An H atom (neighbours Ga at 1.56 Å (which has 3 O), Ga at 2.04 Å (4 O); nearest O at 2.35 and 2.44 Å) at interstitial H (charge -1; as H on metal; nearest metals Ga at 1.6 Å, Ga at 2.0 Å, Ga at 2.5 Å, Ga at 3.1 Å and Zn at 3.4 Å) in amorphous Ga-Zn oxide (Ga:Zn = 2:1) was studied in LAK on r2SCAN geometries (remark: such values missed their lab check, which had only other elements; a learned potential made the glass; usually not the lowest form at this charge), where its C_Q(²H) equals 0.092 MHz and its η_Q equals 0.10.
Within r2SCAN meta-GGA, an H atom (of a hydroxyl; nearest O at 1.000 and 1.71 Å; its O has Zn at 1.96 Å (which has 4 O), Zn at 2.18 Å (5 O), In at 2.28 Å (6 O)) at interstitial H (charge -1; as a hydroxyl; nearest metals Zn at 2.5 Å, Zn at 2.7 Å, In at 2.8 Å, Zn at 2.8 Å and In at 3.1 Å) in indium zinc oxide (amorphous, 1 In per 2 Zn) (remark: such values missed their lab check, which had only other elements; a learned potential made the glass; it may ionize in a larger cell; metals trap two of the electrons, and in HSE06 such forms are almost never as stable as charge +1; includes a lasting rearrangement of the glass) is found to have a C_Q(²H) of 0.194 MHz and a η_Q of 0.03.